Computed values

We ran r²SCAN on copper indium aluminum sulfide (CuInAl4S8) [#160] and found that its rms displacement at 298 K (Cu, c) is 0.111 Å, its rms displacement at 298 K (Cu, perpendicular to c) is 0.103 Å, its rms displacement at 298 K (In, c) is 0.074 Å, its rms displacement at 298 K (In, perpendicular to c) is 0.097 Å, its rms displacement at 298 K (Al, c) is 0.092 Å and its rms displacement at 298 K (Al, perpendicular to c) is 0.087 Å.